* orthorhombic (Pca2_1) Hf0.5Zr0.5O2(001) ferroelectric capacitor with Ti-terminated TiN(111) electrodes at zero bias, 8 cation planes thick, ordered alloy, rock-salt TiN strained to fit the film, abrupt single-domain model, polarization counted from cubic fluorite, with 1 O removed for each outermost cation at its top interface, polarized toward the top interface: r²SCAN+rVV10 (remark: the same calculation in HSE06 missed its lab check; a band edge is near the Fermi level in r2SCAN+rVV10, so carriers may spill into the film; electrons in the film probably pin an interface's barrier) φ_Bn at the interface where P points from the film into the electrode 0.12 eV
* a shorted capacitor of polar (Pca21) Hf0.5Zr0.5O2 (001) between O-ended RuO2(100) electrodes, 8 cation planes thick, ordered alloy, rutile RuO2 strained to fit the film, abrupt single-domain model, polarization counted from cubic fluorite, with 1/2 N added for each outermost cation at its top interface, polarized away from the top interface: PBEsol with a finer k-mesh on r²SCAN+rVV10 geometries (remark: the same calculation in HSE06 missed its lab check; sensitive to spin) electron Schottky barrier height with polarization pointing away from the interface 2.93 eV, φ_Bn at the interface where P points from the film into the electrode 1.72 eV, E_F − E_V at the interface that the polarisation points away from 1.09 eV, hole injection barrier at the electrode to which the polarization points 2.30 eV
* metal-ferroelectric-metal stack of (001)-oriented P4mm PbTiO3 and Au(001) electrodes at zero bias, 16-cation-plane film, TiO2-terminated at the bottom and PbO-terminated at the top, Au (fcc) strained to the film in-plane lattice, sharp interfaces, single domain, polarization up, toward the top electrode: PBEsol on r²SCAN+rVV10 geometries (remark: the same calculation in HSE06 missed its lab check; the electrode is strained by up to 5.7%; a band edge may be pinned at the Fermi level) electron Schottky barrier height with polarization pointing away from the interface 1.00 eV, φ_Bn at the interface where P points from the film into the electrode 0.28 eV, E_F − E_V at the interface that the polarisation points away from 0.65 eV, hole injection barrier at the electrode to which the polarization points 1.37 eV
* short-circuited W(110)/ZrO2(001)/W(110) capacitor with a polar Pca2_1 film, 8 cation planes thick, bcc W strained to fit the film, abrupt single-domain model, polarization counted from cubic fluorite, with 1 O removed for each outermost cation at its top interface, polarized away from the top interface: r²SCAN+rVV10 (remark: the same calculation in HSE06 missed its lab check) electron Schottky barrier height with polarization pointing away from the interface 1.29 eV, φ_Bn at the interface where P points from the film into the electrode 1.92 eV, E_F − E_V at the interface that the polarisation points away from 3.13 eV, hole injection barrier at the electrode to which the polarization points 2.50 eV
* Pca2_1-phase Hf0.5Zr0.5O2(001) slab between two HfN(001) contacts held at the same potential, 8 cation monolayers, chemically ordered, rocksalt HfN epitaxially strained to the ferroelectric, atomically sharp interfaces, monodomain, P referenced to the Fm-3m fluorite phase: LDA on r²SCAN+rVV10 geometries (remark: the same calculation in HSE06 missed its lab check; the film became distorted at an interface) electron Schottky barrier height with polarization pointing away from the interface 1.78 eV, φ_Bn at the interface where P points from the film into the electrode 0.84 eV, E_F − E_V at the interface that the polarisation points away from 2.20 eV, hole injection barrier at the electrode to which the polarization points 3.14 eV
* Pt(111)/wz-Al0.67Sc0.33N(0001)/Pt(111) heterostructure under short-circuit conditions, 8 cation planes, ordered alloy, rarer cation in zigzag chains, fcc Pt strained to fit, abrupt single-domain slab, top electrode terminated by an Ru plane in place of its first Pt plane, P pointing toward the top interface: RPBE on r²SCAN+rVV10 geometries (remark: the same calculation in HSE06 missed its lab check) electron Schottky barrier height with polarization pointing away from the interface 1.61 eV, φ_Bn at the interface where P points from the film into the electrode 1.63 eV, E_F − E_V at the interface that the polarisation points away from 1.33 eV, hole injection barrier at the electrode to which the polarization points 1.32 eV
* metal-ferroelectric-metal stack of (001)-oriented P4mm PbZr0.5Ti0.5O3 and V(001) electrodes at zero bias, 16 cation planes thick, ending in (Zr,Ti)O2 below and PbO above, ordered alloy, bcc V strained to fit the film, single domain, polarized away from the top interface: RPBE on r²SCAN+rVV10 geometries (remark: the same calculation in HSE06 missed its lab check; the electrode is strained by up to 5.3%; an interface reacted; carriers spilled into the film in r2SCAN+rVV10, so barriers and fields reflect a pinned band edge, not the interface) electron Schottky barrier height with polarization pointing away from the interface 1.05 eV, φ_Bn at the interface where P points from the film into the electrode -0.32 eV, E_F − E_V at the interface that the polarisation points away from 1.46 eV, hole injection barrier at the electrode to which the polarization points 2.83 eV
* tetragonal KNbO3(001) film (space group P4mm) between two short-circuited NbO2-terminated SrNbO3(001) electrodes, 17 cation planes thick, ending in KO, cubic perovskite SrNbO3 strained to fit the film, started as one domain, polarity named as it started: PBEsol with a finer k-mesh on r²SCAN+rVV10 geometries (remark: the same calculation in HSE06 missed its lab check; the film split into two opposed domains, so its polarization and field are only means; sensitive to the k-mesh; carriers spilled into the film in r2SCAN+rVV10, so barriers and fields reflect a pinned band edge, not the interface; rough, as the potential in the film isn't linear) electron Schottky barrier height with polarization pointing away from the interface -0.40 eV, φ_Bn at the interface where P points from the film into the electrode -0.44 eV, E_F − E_V at the interface that the polarisation points away from 1.91 eV, hole injection barrier at the electrode to which the polarization points 1.96 eV
* orthorhombic (Pca2_1) HfO2(001) ferroelectric capacitor with Ti-terminated TiN(111) electrodes at zero bias, 8 cation planes thick, rock-salt TiN strained to fit the film, abrupt single-domain model, polarization counted from cubic fluorite, with 1/2 O added and 1/2 H added for each outermost cation at its top interface, polarized away from the top interface: PBEsol with a finer k-mesh on r²SCAN+rVV10 geometries (remark: the same calculation in HSE06 missed its lab check) electron Schottky barrier height with polarization pointing away from the interface 0.95 eV, φ_Bn at the interface where P points from the film into the electrode 1.09 eV, E_F − E_V at the interface that the polarisation points away from 3.44 eV, hole injection barrier at the electrode to which the polarization points 3.31 eV
* a shorted capacitor of tetragonal (P4mm) BaTiO3 (001) between Ru(0001) electrodes, 11 cation planes thick, ending in TiO2, hcp Ru strained to fit the film, abrupt single-domain model: HSE06 band edges on the r²SCAN+rVV10 line-up (remark: this method missed its lab check; carriers spilled into the film in r2SCAN+rVV10, so barriers and fields reflect a pinned band edge, not the interface) electron Schottky barrier height with polarization pointing away from the interface 0.43 eV, φ_Bn at the interface where P points from the film into the electrode 0.11 eV, E_F − E_V at the interface that the polarisation points away from 2.87 eV, hole injection barrier at the electrode to which the polarization points 3.19 eV
* short-circuited Ru(0001)/Hf0.5Zr0.5O2(111)/Ru(0001) capacitor with a polar Pca2_1 film, 6 cation planes thick, ordered alloy, hcp Ru strained to fit the film, abrupt single-domain model, polarization counted from cubic fluorite, with In in place of all the outermost cations and 1/2 O removed for each outermost cation at its top interface, polarized away from the top interface: HSE06 band edges on the r²SCAN+rVV10 line-up (remark: this method missed its lab check) electron Schottky barrier height with polarization pointing away from the interface 3.09 eV, φ_Bn at the interface where P points from the film into the electrode 2.43 eV, E_F − E_V at the interface that the polarisation points away from 2.60 eV, hole injection barrier at the electrode to which the polarization points 3.26 eV
* metal-ferroelectric-metal stack of (001)-oriented P4mm PbTiO3 and Al(001) electrodes at zero bias, 16 cation planes, lower termination TiO2, upper termination PbO, face-centered cubic Al epitaxially strained to the film, no intermixing, single domain, P toward the lower interface: LDA on r²SCAN+rVV10 geometries (remark: the same calculation in HSE06 missed its lab check; an electrode reconstructed; sensitive to the k-mesh; carriers spilled into the film in r2SCAN+rVV10, so barriers and fields reflect a pinned band edge, not the interface) electron Schottky barrier height with polarization pointing away from the interface 0.17 eV, φ_Bn at the interface where P points from the film into the electrode -0.53 eV, E_F − E_V at the interface that the polarisation points away from 1.38 eV, hole injection barrier at the electrode to which the polarization points 2.08 eV